substrate-free (-201) film of beta-Ga2O3 (C2/m) made up of 6 cationic layers, indexed on a 12.2 × 3.0 × 5.8 Å cell, 2×1 cell, with 6 H2O taken up on each face per 45 Å² cell by r2SCAN on r2SCAN+rVV10 geometries (remark: not checked against measurements) => energy relative to the bulk β (C2/m) phase and free H2O at 0 K -266.1 meV per cation